Task: estimate the GFN1-xTB (tight binding) result for W3ZrS7Te (P3m1, no. 156) (-1.6% biaxial strain in the (0001) plane).
Answer: theoretical lowest direct band-gap energy E_dir 0.247 eV

Task: estimate the DD-PBE0 result for C2HgN2Se2 (C2/m, no. 12).
Answer: theoretical lowest direct band-gap energy E_dir 3.910 eV

Q: What does HSE06@PBE give for ordered W0.75Mo0.25O3 (Pmmm, no. 47) (+1.6% biaxial strain in the (010) plane, other dimensions held)?
A: The theoretical lowest direct band-gap energy E_dir is 1.948 eV.

Task: estimate the hybrid DFT (HSE06) result for MgLi2SiSe4 (I-42m, no. 121).
Answer: theoretical lowest direct band-gap energy E_dir 3.487 eV and 50th-percentile optical transition energy 7.495 eV

Q: What does r2SCANh give for Mg2HfZrN4 (P2/m) (-1% biaxial strain in the (001) plane)?
A: The theoretical lowest direct band-gap energy E_dir is 2.073 eV.

Task: estimate the hybrid DFT (HSE06) result for Pb4STe3 (P4/mmm) (+2% uniaxial strain along [001], other dimensions held).
Answer: theoretical lowest direct band-gap energy E_dir 0.576 eV, elastic strain energy 4.336 meV/atom and uniaxial normal stress (compression negative) 2.041 GPa

Q: What does LAK give for AsS2 (C2, no. 5)?
A: The theoretical lowest direct band-gap energy E_dir is 2.617 eV.

Q: What does hybrid DFT (HSE06) give for Tl4CdHgSi2Se8 (P-42m)?
A: The theoretical lowest direct band-gap energy E_dir is 1.442 eV, the hole effective mass (harmonic mean over directions) is 0.678 mₑ and the 50th-percentile optical transition energy is 4.895 eV.

Task: estimate the HSE06+D3(BJ) result for ZrSe3 (zirconium triselenide) (Cmcm, no. 63) (-3% biaxial strain in the (010) plane) (remark: doubtful).
Answer: theoretical lowest direct band-gap energy E_dir 0.876 eV

Q: What does DFT (LDA) give for SnO2 (tin(IV) oxide) (P21/c, no. 14)?
A: The theoretical lowest direct band-gap energy E_dir is 0.542 eV.
In experiments on SnO2 (P42/mnm), the band gap is 3.7 eV (n-type).

Q: What does LAK give for Cs4BeAs2 (R-3m)?
A: The theoretical lowest direct band-gap energy E_dir is 1.335 eV.

Task: estimate the DD-RSH-CAM result for C5H5BO4 (P21/c, no. 14) (+1.2% biaxial strain in the (001) plane).
Answer: theoretical lowest direct band-gap energy E_dir 5.402 eV

Task: estimate the DFT (LDA) result for ScSbSe3 (P21/m, no. 11) (+0.8% biaxial strain in the (001) plane).
Answer: theoretical lowest direct band-gap energy E_dir 0.836 eV

Q: What does r2SCAN+D3(BJ) give for OBr2 (I41/amd, no. 141) (at 0.5 GPa)?
A: The theoretical lowest direct band-gap energy E_dir is 0.496 eV.

Task: estimate the BEEF-vdW result for PbHgSeTe (P3m1, no. 156) (on the lattice of CdHgSeTe).
Answer: theoretical lowest direct band-gap energy E_dir 0.324 eV

Task: estimate the hybrid DFT (HSE06) result for SrGe5Te6 (C2/m, no. 12).
Answer: theoretical lowest direct band-gap energy E_dir 1.204 eV